First-principles data

We ran r2SCAN+rVV10 on ordered Sn0.5Ge0.5Te in R3m and found that its 11 component of the elastic stiffness tensor in Voigt notation is 64.1 GPa, its 12 component of the elastic stiffness tensor in Voigt notation is 23.1 GPa, its 13 component of the elastic stiffness tensor in Voigt notation is 15.2 GPa, its 33 component of the elastic stiffness tensor in Voigt notation is 28.9 GPa, its 44 component of the elastic stiffness tensor in Voigt notation is 13.5 GPa and its 14 component of the elastic stiffness tensor in Voigt notation is -4.1 GPa.